Calculations on Ru₃Pt₂Ag in Cm (+1% biaxial (001) strain at constant perpendicular cell length) with r²SCAN yield an electronic density of states near the Fermi level (within about 0.2 eV) of 1.121 states/eV per atom, an elastic strain energy of 5.176 meV per atom and a mean biaxial stress (tension positive) of 5.531 GPa.
With revTPSS, we obtain for ScNiAl2 in Cmcm (+3.6% uniaxial strain along [100]) an electronic density of states near the Fermi level (within about 0.2 eV) of 0.464 states/eV per atom, an elastic strain energy of 8.453 meV per atom and a uniaxial stress σ (positive in tension) of 5.038 GPa.
Calculations on MgIrNiGa in F-43m with HSEsol yield an electronic density of states near the Fermi level (within about 0.2 eV) of 0.317 states/eV per atom and an average electron speed at the Fermi level of 7.493 10⁵ m/s.
With BLYP, we obtain for HfPdAg in I4mm an electronic density of states near the Fermi level (within about 0.2 eV) of 0.399 states/eV per atom and an average electron speed at the Fermi level of 5.177 10⁵ m/s.
Calculations on Ni3Fe4 in I4/mmm with r²SCAN yield an electronic density of states near the Fermi level (within about 0.2 eV) of 0.901 states/eV per atom, a spin polarisation near the Fermi level of -70.84 % and a largest atomic spin magnetic moment of 2.899 μ_B.
With PBEsol, we obtain for Ba₂Zn₂Sn in C2/c (constrained to the Ba₂Au₂Sn lattice) an electronic density of states near the Fermi level (within about 0.2 eV) of 0.710 states/eV per atom.
With optPBE-vdW, we obtain for cadmium(II) oxide in Pm-3m an electronic density of states near the Fermi level (within about 0.2 eV) of 0.417 states/eV per atom and an average electron speed at the Fermi level of 1.399 10⁵ m/s.
Calculations on Hf4Ru3Co in Pmmm with r²SCAN yield an electronic density of states near the Fermi level (within about 0.2 eV) of 0.365 states/eV per atom, a spin polarisation near the Fermi level of 48.94 % and a largest atomic spin magnetic moment of 1.414 μ_B.